First-principles data

When C13H9MnNO5 (Imma) is calculated with r2SCAN+rVV10 and HSE06 (remark: has imaginary modes), the electronic permittivity is 2.71, the ionic permittivity is 1.27, the refractive index is 1.65, the birefringence is 0.154, the reflectance below the gap is 0.060 and the electronic polarisability is 28.0 Å³ per formula unit.
When Mn(SeO4)2 (C2/m) is calculated with r2SCAN+rVV10 and HSE06, the electronic permittivity is 3.56, the ionic permittivity is 3.95, the refractive index is 1.89, the birefringence is 0.593, the reflectance below the gap is 0.094 and the electronic polarisability is 16.2 Å³ per formula unit.